{"formula": "free pair of neutral fluorine and chromium atoms", "case": "lowest state found, impact parameter b = 0, vs. E_cm", "xc": "scalar-relativistic ωB97M-V", "remark": "not checked against measurements", "distance of closest approach r_0 at E = 1000 eV [Å]": 0.3869, "distance of closest approach r_0 at E = 3000 eV [Å]": 0.2396}
{"formula": "cobalt silicide CoSi2", "sg": "Fm-3m", "case": "Ge_Si center", "xc": "r2SCAN + defect scattering theory", "remark": "not checked against measurements", "residual resistivity per atomic percent in the dilute limit [μΩ cm per at.%]": 0.161}
{"formula": "gaseous WO2H", "case": "name: hydridodioxotungsten", "xc": "ωB97M-V//ωB97X-D3(BJ)", "remark": "not checked against measurements", "VIE [eV]": 9.58, "adiabatic ionization energy (AIE) [eV]": 9.09}
{"formula": "reaction 31 NiCp2(g) + 12 SiCl4(g) + 55 H2(g) → Ni31Si12(s) + 62 CpH(g) + 48 HCl(g)", "xc": "rev-vdW-DF2", "remark": "this method missed its lab check, putting depositions too far uphill", "E_elec(products) − E_elec(reactants) [eV]": -13.60, "Δ_rG at 200 °C, p_i = 1 bar for every gas [eV]": -22.89, "Δ_rG at 300 °C, p_i = 1 bar for every gas [eV]": -25.74, "Δ_rG at 400 °C, p_i = 1 bar for every gas [eV]": -28.30}
{"formula": "SiBr4* → SiBr3* + Br* on the Si-terminated (10-11) surface of hexagonal MoSi2", "xc": "optB88-vdW//rev-vdW-DF2", "remark": "the same calculation in rev-vdW-DF2 missed its lab check; the surface itself rearranges", "reaction barrier measured from the adsorbed reactant [eV]": 0.55, "transition-state energy referenced to the vapour-phase reactant [eV]": -0.11}
{"formula": "(0001) face of AlN with three quarters of its outermost aluminum atoms bound to NH2 and the remainder to NH3", "case": "surface Al atom (bonded to 3 N, and to F of the adsorbate; 2.0 Å below the adsorbate-free surface's top heavy atom) beside reacted F2 (split into HF (with H from the slab, with no bond to the surface) and F (on Al)), adsorption density 1.00 nm⁻²", "xc": "HSE06 ΔSCF on r2SCAN+rVV10 geometries", "remark": "its lab check passed, but had no case like this; the slab has an unscreened polarization field; the slab's own field lowers the top's lines by roughly 0.55 eV against the substrate's; its calibration, in a metal, may not carry over; other products may be lower", "Al 2p3/2 core-level binding energy (CLBE, from the surface's pre-adsorption vacuum level, aligned to one measured peak) [eV]": 77.50}
{"formula": "elementary step CH2N* + * → HCN* + H* on C54-TiSi2(111) with Si termination", "xc": "harmonic transition-state theory on rev-vdW-DF2", "remark": "this method missed its lab check on barriers", "log10(k_f/s⁻¹) at 200 °C": 8.4, "log10(k_f/s⁻¹) at 300 °C": 9.2, "log10(k_f/s⁻¹) at 400 °C": 9.7, "300 °C reverse rate constant per site at unit coverages, log10(k/s⁻¹)": 9.3}
{"formula": "a-In–Ga–Zn–O with cation ratio In:Ga:Zn = 2:1:2", "case": "O atom (of a hydroxyl; neighbours Ga at 1.93 Å (which has 5 O), Zn at 2.12 Å (5 O), In at 2.27 Å (5 O); H at 1.017 Å; 1.02 Å from the defect) at an O vacancy holding two H (charge +2; as one H on metal and a hydroxyl; the missing O was bonded to 2 In, 1 Ga and 1 Zn; nearest metals Zn at 1.9 Å, In at 2.2 Å, Ga at 2.4 Å, In at 2.6 Å and Zn at 3.2 Å)", "xc": "r²SCAN", "remark": "such values missed their lab check; a learned potential made the glass; the sign means little, as η is near 1", "electric quadrupole coupling constant C_Q of the O-17 nucleus [MHz]": 3.42, "quadrupole asymmetry parameter η": 0.84}
{"formula": "Co", "sg": "P6_3/mmc", "case": "(0001) cleavage through a layer of substitutional Sb on Co sites, antimony sheet concentration 4.78/nm², equivalent to 1 in every 4 primitive planar cells, neutral supercell, split at an interlayer distance of 1.98 Å", "xc": "RPBE on rescaled PBEsol geometries", "remark": "not checked against measurements", "Griffith work of fracture after relaxation (both fracture surfaces together) [J m⁻²]": 2.22}
{"formula": "indium phosphide InP", "case": "Na_i diffusion, path: the lowest for long-range travel, charge +1", "xc": "r²SCAN", "remark": "this method missed its lab check", "lowest eigenvalue of the saddle-point elastic dipole tensor relative to the orientation-averaged ground state (positive for lattice expansion) [eV]": -3.1, "intermediate principal value of the saddle-point elastic dipole tensor relative to the orientation-averaged ground state (positive = expansive) [eV]": 3.5, "highest principal value of the activation elastic dipole tensor (saddle point minus orientation-averaged ground state, positive for expansion) [eV]": 3.5}
{"formula": "heavily chlorine-doped SnO2 (P42/mnm) with 1.56% oxygen-site substitution (8.6×10²⁰ cm⁻³)", "case": "non-SOC calculation, ordered array of charge-neutral dopants, local symmetry C_2v, undoped lattice constants from r2SCAN", "xc": "HSE06 on r2SCAN geometries", "remark": "this method missed its lab check; another form is close in energy, and other methods may prefer it", "calculated band gap change of the undoped host at the same electron concentration in a jellium background [eV]": -0.086, "absorption-edge blueshift for the pristine host with as many added electrons and a uniform compensating background [eV]": 1.238, "m*_opt (undoped host + jellium, same electron concentration) [m₀]": 0.354, "intraband plasma frequency of the pure host at equal electron doping with a homogeneous neutralizing background [eV]": 1.83}
{"formula": "amorphous InGaZnO4 of low density (5.53 g/cm³)", "case": "In atom (bonded to 5 O; 3.85 Å from the defect) at interstitial H (charge +1; as a hydroxyl; nearest metals Zn at 2.6 Å, In at 2.7 Å, In at 2.8 Å, Ga at 3.2 Å and Ga at 3.2 Å)", "xc": "LAK on r2SCAN geometries", "remark": "such values missed their lab check, which had only other elements; a learned potential made the glass; includes a lasting rearrangement of the glass", "¹¹⁵In nuclear quadrupole coupling constant (C_Q) [MHz]": -124}
{"formula": "monoclinic ZrO2", "sg": "P21/c", "case": "N on O's site next to interstitial H, charge +1, spin 1/2, on the O site with 3 Zr at a mean 2.09 Å, about C1 symmetry, nucleus: O with 3 Zr at 2.06 to 2.16 Å, 2.64 Å from the atom with the most spin", "xc": "DD-PBE0 on HSE06 geometries", "remark": "this charge is never the stable one", "isotropic part of the ¹⁷O hyperfine tensor [MHz]": -20.2, "¹⁷O axial hyperfine parameter b with A∥ = a + 2b [MHz]": -14.4, "¹⁷O quadrupolar coupling constant C_Q [MHz]": -1.10, "N↑ − N↓ in the atom's Voronoi cell [electrons]": 0.086}
{"formula": "sulfur-doped GaAs (F-43m) with a dopant concentration of 8.1×10²⁰ atoms/cm³ (3.7% of the arsenic replaced)", "case": "periodically doped with neutral impurities, r2SCAN cell parameters from before doping, excluding SOC", "xc": "TASK on r2SCAN geometries", "remark": "not checked against measurements", "number of free electrons per dopant atom": 1}
{"formula": "gas-phase reaction ReF6 + H2O → ReF5(OH) + HF", "xc": "ωB97M-V//PBE0-D3(BJ)", "remark": "not checked against measurements; spin-orbit coupling is treated only roughly; the barrier from the reactants' complex may be much higher", "ΔH^‡ at 298 K for one step, referenced to isolated reactants [kJ mol⁻¹]": 62.1, "ΔG^‡ at 298 K, 1 bar for one step, referenced to isolated reactants [kJ mol⁻¹]": 106, "ΔG^‡ at 500 K, 1 bar for one step, referenced to isolated reactants [kJ mol⁻¹]": 137, "ΔG^‡ at 700 K, 1 bar for one step, referenced to isolated reactants [kJ mol⁻¹]": 167}
{"formula": "bare anatase TiO2(101)", "case": "ordered monolayer of the amine C4H11N (R-NH2 → RNH2*, R = butyl), 5.17 molecules per nm², 2 per cell", "xc": "optB88-vdW on rev-vdW-DF2 geometries", "remark": "not checked against measurements", "reaction energy per molecule relative to the uncoated surface and gas-phase molecules (negative = favorable) [eV]": -1.58}